First-principles data

Formula, Case, Theory, Remark, Result
Ga dangling bond (backed by three N) with Si in place of the Ga near the interface of Al2O3 on Al0.25Ga0.75N(0001), "in the Al0.25Ga0.75N, 0.8 Å away from interface 1 with Al2O3, gallium face (0001)", HISS, one site in one model; the defect moves or rebonds away from this site; its depth differs with its charge; the same calculation in HSE06 missed its lab check, (+2/+1) charge transition level above the VBM of Al0.25Ga0.75N 2.81 eV
N vacancy in the near-interface region of Si3N4 on polar-face Al0.25Ga0.75N, "d = 3.3 Å from interface 2 into Al0.25Ga0.75N, (000-1) N-face of Al0.25Ga0.75N abutting Si3N4, NN: 1 Al + 3 Ga", HISS, one site in one model; a metastable level in HSE06; not converged with the cell's size; the same calculation in HSE06 missed its lab check, (+3/+2) charge transition level above the VBM of Al0.25Ga0.75N 1.63 eV